First-principles data

Crystal	Space group	Case	Method	Result
CeOPRu	P4/nmm	-	r²SCAN	logarithmic volume derivative of the magnetic moment 2.27
IrMgRh2	Cmmm	Mössbauer signal from 193Ir nuclei	r²SCAN	Ir quadrupole splitting 0.89 mm/s; main component Vzz of the EFG tensor at Ir 5.37 ×10²¹ V/m²; Ir quadrupolar asymmetry parameter ηQ 0.71